First-principles data

We ran TASK on interstitial H at the interface between SiO2 and Si0.75Ge0.25(001) strained to the Si lattice (distance to interface 1 = 5.6 Å, in a-SiO2, CN(O) = 1 at q = +1, CN(Si) = 1 at q = -1) (remark: one site in one model; one charge is only metastable; its depth differs with its charge; the same calculation in HSE06 missed its lab check) and found that its E(0/-1) − E_V, with E_V of Si0.75Ge0.25 is -0.52 eV.